{"compound": "gas-phase dissociation MoO(OMe)2⁻ → MoO(OMe) + OCH3⁻", "method": "ωB97M-V//ωB97X-D3(BJ)", "remark": "not checked against measurements", "energy change on dissociation at 0 K [eV]": 3.48}
{"compound": "aqueous species Pb(HO2)(H2O)4⁺", "system": "roughly square pyramidal, singlet, ligand bound by 1 O, protonated at O; ligand, in any protonation state: peroxide", "method": "B3LYP-D4/C-PCM with no outer waters", "Pb–O(ligand) bond length [Å]": 2.306, "d_min(Pb–OH2) [Å]": 2.596, "length of the longest lead–water bond [Å]": 2.755}